{"formula": "amorphous Ga-Zn oxide (Ga:Zn = 1:2)", "case": "Zn atom (bonded to 4 O; 3.63 Å from the defect) at interstitial H (charge -1; as H on metal; nearest metals Ga at 1.6 Å, Ga at 2.4 Å, Zn at 3.0 Å, Zn at 3.2 Å and Zn at 3.3 Å)", "xc": "HSE06 on r2SCAN geometries", "remark": "such values missed their lab check; a learned potential made the glass; usually not the lowest form at this charge; includes a lasting rearrangement of the glass", "QCC C_Q for Zn-67 [MHz]": 33.4}
{"formula": "a-InZnO (In:Zn = 1:5)", "case": "Zn atom (with a share of the trapped electrons; neighbours O at 1.95, 1.95 and 2.07 Å; nearest metal In at 2.68 Å; 1.95 Å from the defect) at an O vacancy (charge 0; the missing O was bonded to 2 In and 2 Zn; nearest metals In at 1.2 Å, Zn at 2.0 Å, In at 2.5 Å, Zn at 2.7 Å and Zn at 3.6 Å)", "xc": "LAK on r2SCAN geometries", "remark": "such values missed their lab check; a learned potential made the glass", "QCC C_Q for Zn-67 [MHz]": 18.7, "asymmetry parameter of the nuclear quadrupole interaction": 0.73}